Calculated properties

formula & case & functional & remark & result \\
\hline
Cu2O(100) with 5.6 bridging OH per nm² (a model of copper's native oxide) & reaction Hf(NO3)4 → Hf(NO3)3* + NO3*, 1.43 nm² cell & r2SCAN+rVV10 & this method missed its lab check on barriers & activation barrier (from the adsorbed state) 1.35 eV; transition-state energy (relative to the separated reactants) -0.55 eV \\
bare Mo(110) slab & reaction C5H9O* → C4H9* + CO* at a full inhibitor layer of pivalic acid (bound by tBuCOOH → C5H9O* + O* + ½ H2; 2.6 per nm²), supercell area of 1.54 nm² & r2SCAN+rVV10 & this method missed its lab check on layers' densities and losses & activation barrier 1.79 eV \\
α-cristobalite SiO₂(101) surface with a single-silanol density of 4.9 nm⁻² & reaction O-MoCl4* + H2S → O-MoCl3(SH)* + HCl (co-reactant's ligand exchange; following O-H* + MoCl5 → O-MoCl4* + HCl; the grafted Mo is bonded to one O of the surface), surface supercell of 1.63 nm² & HSE06-D3(BJ)//r2SCAN+rVV10 & r2SCAN+rVV10 missed its lab check on barriers & activation barrier (from the adsorbed state) 0.65 eV; transition-state energy (relative to the separated reactants) -0.06 eV; reverse barrier (from the adsorbed products) 0.43 eV; overall barrier (largest rise from any state to a later one, desorption included) 0.73 eV \\
bare Ru(0001) & reaction PhSH → S* + C6H5* + H* (in which further bonds part too; PhSH = benzenethiol), 1.01 nm² cell & r2SCAN+rVV10 & this method missed its lab check on barriers & activation barrier (from the adsorbed state) 0.62 eV; transition-state energy (relative to the separated reactants) -3.03 eV \\
2×1-reconstructed Si(100) with each dimer atom terminated by one H & reaction Si-H* + Hf(OMe)4 → Si-Hf(OMe)3* + MeOH (ligand exchange on a hydrogen-ended surface), surface supercell of 1.18 nm² & r2SCAN+rVV10 & not checked against measurements & activation barrier (from the adsorbed state) 1.10 eV; transition-state energy (relative to the separated reactants) 0.61 eV; reverse barrier (from the adsorbed products) 0.69 eV; overall barrier (largest rise from any state to a later one, desorption included) 1.27 eV \\
Si₃₂P₄O₇₄ supercell representing PSG with Si/P = 8 & reaction P=O + HF → P(F)-OH of one molecule with one P=O bond, at the bond giving the lowest saddle point located & rev-vdW-DF2 on r2SCAN+rVV10 geometries & barely checked against measurements; the glass is a bond-switching model; probably about 0.2 eV too low, to judge by coupled cluster on molecules & activation barrier (from the molecule's lowest state beside the bond) 0.50 eV \\
otherwise H-terminated GaN(0001) & reaction Mg(C5H5)2(g) + NH2* → NH(MgC5H5)* + C5H6(g) (exchange with a surface group; the two bonds swap partners) at a surface Ga atom, H on 3 of every 4 surface atoms, including a neighbouring Ga, 1.05 nm² slab cell & r2SCAN+rVV10 & not checked against measurements; the surface rearranged as it relaxed & activation barrier (from an intermediate) 1.99 eV; transition-state energy (relative to the separated reactants) 0.42 eV; reverse barrier (from an intermediate) 1.19 eV \\
Si0.5Ge0.5(100)-(2×1), with one H on each dimer atom & reaction Ge-H* + SiH2Cl2 → Ge-SiH2Cl* + HCl, 1.22 nm² cell & HSE06-D3(BJ)//r2SCAN+rVV10 & r2SCAN+rVV10 missed its lab check on barriers; one random arrangement of the alloy & activation barrier (from the adsorbed state) 1.71 eV; transition-state energy (relative to the separated reactants) 1.26 eV \\
NH₂- and H-covered AlN(10-10), each outermost Al bearing one NH₂ and each outermost N one H & reaction N-AlEt2* + N2H4 → N-AlEt(NHNH2)* + C2H6 (co-reactant's ligand exchange; following N-H* + AlEt3 → N-AlEt2* + C2H6; the grafted Al is bonded to one N and one NH2 of the surface), surface supercell of 0.93 nm² & rev-vdW-DF2//r2SCAN+rVV10 & r2SCAN+rVV10 missed its lab check on barriers & activation barrier (from the adsorbed state) 1.30 eV; transition-state energy (relative to the separated reactants) 0.81 eV; reverse barrier (from the adsorbed products) 1.97 eV \\
Cl-covered W(110) (3.5 Cl atoms per nm² on the terrace) & etch step *WOCl3 + *Cl → WOCl4(g) (the W is an adatom, and takes Cl from the terrace), cell area 1.13 nm² & RPBE//r2SCAN+rVV10 & not checked against measurements; the products lie above the transition state; the saddle covers only part of the step; the saddle may be that of another motion & activation barrier (from the start of the path) 0.78 eV; overall barrier (largest rise from any state to a later one, desorption included) 3.38 eV \\
β-Si₃N₄(0001) with 6.0 surface NH₂ and 6.0 surface NH species per square nanometre & reaction N-SiCl3* + NH3 → N-SiCl2(NH2)* + HCl (co-reactant's ligand exchange; following N-H* + SiCl4 → N-SiCl3* + HCl; the grafted Si is bonded to one NH of the surface), surface supercell of 1.50 nm² & rev-vdW-DF2//r2SCAN+rVV10 & r2SCAN+rVV10 missed its lab check on barriers & activation barrier (from the adsorbed state) 0.45 eV; transition-state energy (relative to the separated reactants) 0.17 eV; reverse barrier (from the adsorbed products) 0.93 eV; overall barrier (largest rise from any state to a later one, desorption included) 1.05 eV \\
bare Ir(111) & reaction F* + H* → HF (ligand's removal by adsorbed hydrogen; following HF → F* + H*), 1.02 nm² cell & r2SCAN+rVV10 & not checked against measurements & activation barrier (from the start of the path) 0.61 eV; reverse barrier (from the adsorbed products) 0.53 eV \\
uncovered (110) surface of SnO₂ in the rutile structure & ligand transfer O* + SOCl2 → O-SOCl* + Cl*, which hands Cl to a top Sn atom (originally bonded to 5 O), cell area 1.29 nm² & HSE06-D3(BJ)//r2SCAN+rVV10 & not checked against measurements; a barrierless path may exist; a lower path may exist; sensitive to the slab's thickness & activation barrier (from the adsorbed state) 0.10 eV; transition-state energy (relative to the separated reactants) -0.91 eV; reverse barrier 2.17 eV \\
otherwise hydrogen-terminated silicon (001)-(2×1) with one carbon atom in the nearest equivalent top site not bonded to the reaction site & reaction SiHCl3(g) → SiHCl2* + Cl* (dissociative adsorption) at the two atoms of one dimer (bare Si and bare Si), surface supercell of 2.36 nm² & HSE06-D3(BJ)//r2SCAN+rVV10 & r2SCAN+rVV10 missed its lab check on barriers & activation barrier (from the adsorbed state) 0.26 eV; transition-state energy (relative to the separated reactants) -0.36 eV; reverse barrier 2.30 eV; overall barrier (largest rise from any state to a later one) 0.26 eV \\
bare MgO(100) & ligand transfer O* + CCl4 → O-CCl3* + Cl*, which hands Cl to a top Mg atom (originally bonded to 5 O), 1.41 nm² cell & rev-vdW-DF2//r2SCAN+rVV10 & not checked against measurements; a lower path may exist; a structure isn't fully relaxed; its electronic state is in doubt; the ligand ends on another atom; the saddle may be that of another motion & activation barrier (from the adsorbed state) 1.55 eV; transition-state energy (relative to the separated reactants) 1.15 eV; reverse barrier 2.36 eV; overall barrier (largest rise from any state to a later one) 1.55 eV \\
amorphous-phase Nb₂O₅ & reaction Nb-O + H2O → Nb-OH + H-O of one molecule with one Nb-O bond, scission of a representative 2.05 Å bond, with 7 O around the attacked niobium and 2 Nb subtending 110° at the leaving oxygen & rev-vdW-DF2 on r2SCAN+rVV10 geometries & barely checked against measurements; a learned potential made the glass; other bonds change too; probably about 0.2 eV too low, to judge by coupled cluster on molecules; the search is unsure in glasses with a metal; includes the molecule's move from another atom, where it may react more easily; the attacked bond doesn't fully break & activation barrier (from the molecule's lowest state beside the bond) 1.53 eV \\